First-principles data

compound; symmetry; method; remark; result
(001) Pt₂SnSb surface; Pmmn; DFT (r2SCAN); -; work function φ 4.81 eV
Ta2SnN; P-3m1; DFT (r2SCAN); -; bulk modulus B 76 GPa
K₂Pt₃Bi₃; P6₃/mcm; DFT-PBEsol; the magnetic order is undecided; net spin moment 0.00 μB/atom
Ni2Pd4GaSi5; Pmc21; DFT (r2SCAN); -; "shear modulus of elasticity 65 GPa; Young's modulus 171 GPa"
CaMg2Mn2(CN2)5; P-1; hybrid DFT (HSE06); -; calculated direct gap Eg^dir 4.02 eV
AgAl4O7; C2/m; hybrid DFT (HSE06); -; calculated electronic band gap 1.32 eV
LiBaCu; P4/nmm; DFT (r2SCAN); -; "density 4.10 g/cm³; signed distance to the hull of all other phases (positive above) 90 meV atom⁻¹; crystal binding energy relative to isolated atoms 2.44 eV atom⁻¹; N(EF) 0.53 per eV per atom"
Ni2ZrSi; P63/mmc; DFT (r2SCAN); -; "degree of current spin polarization (negative when minority-spin dominated) 18 %; minimum directional plasma frequency 2.06 eV; ħω_p (largest principal component) 4.02 eV; ρλ product 16.0 10⁻¹⁶ Ω m²; resistivity times electron mean free path along the axis where the product is smallest 13.1 10⁻¹⁶ Ω m²; resistivity–mean free path product along the least favorable axis 29.3 10⁻¹⁶ Ω m²"